Compound; Case; Theory; Remark; Result
interstitial hydrogen near the interface between amorphous HfO2 and monolayer WSe2; 0.4 Å into monolayer WSe2 from interface 2, bonded to 1 O in charge state +1 and to 2 Hf in charge state -1; HSE06+D3(BJ); "one site in one model; one charge is only metastable; this method missed its lab check"; "transition level above valence band of monolayer WSe2 (+1/0) 3.55 eV; transition level below conduction band of monolayer WSe2 (+1/0) -1.80 eV; transition level above valence band of amorphous HfO2 (+1/0) 5.83 eV; transition level below conduction band of amorphous HfO2 (+1/0) -0.28 eV"
near-interface V_O, amorphous Al2O3 on 1L WSe2; at a depth of 3.8 Å in amorphous Al2O3 from interface 2, 3-fold coordinated by Al; r2SCAN+rVV10; "one site in one model; a metastable level in HSE06; a nearby site is lower; a lower state of another sort isn't counted; the same calculation in HSE06 missed its lab check"; transition level above valence band of monolayer WSe2 (+1/0) 1.14 eV